{"compound": "orthorhombic O1 Ra3 Si1", "space_group": "Pnma, orthorhombic", "method": "r²SCAN", "remark": "without LO-TO splitting", "top optical phonon [cm⁻¹]": 275}
{"compound": "monoclinic B1 H1 O2", "space_group": "P2₁, monoclinic", "method": "r²SCAN", "remark": "without LO-TO splitting", "top optical phonon [cm⁻¹]": 2929}
{"compound": "orthorhombic Mg1 Nb2 O4", "space_group": "Pnnm, orthorhombic", "method": "HSE", "remark": "without LO-TO splitting", "top optical phonon [cm⁻¹]": 743}
{"compound": "orthorhombic In2 Pb1 S4", "space_group": "Pnma, orthorhombic", "method": "r²SCAN", "remark": "without LO-TO splitting", "top optical phonon [cm⁻¹]": 328}